Q: What does HSE03 give for the (11-20) facet of ordered PbS0.75Se0.25 (R-3m, No. 166) (4.2 Å film)?
A: The theoretical lowest direct bandgap is 2.209 eV.

Task: estimate the DFT (LDA) result for the (11-20) surface of Zn4SSe2Te (P3m1) (10.0 Å film).
Answer: theoretical lowest direct bandgap 1.823 eV